Calculated properties

Q: What does r2SCAN give for a freestanding 1.12 nm (110) film of W [Im$\bar{3}$m] (5 atomic layers thick, top surface covered by an ordered oxygen overlayer at 7 atoms nm⁻², T = 300 K, current ∥ [1$\bar{1}$$\bar{1}$]) (remark: not checked against measurements)?
A: The width-normalised Sharvin conductance G$_{Sh}$/W is 11.7 G₀/nm, the ballistic conductance normalised to cross-sectional area is 0.809 ×10¹⁵ S/m², the ballistic conductance per area normalized to the bulk value is 0.970, the conductivity relative to bulk at the same constant relaxation time is 0.632 and the ballistic conductance ratio G/G$_{clean}$ (same crystallographic direction) is 0.713.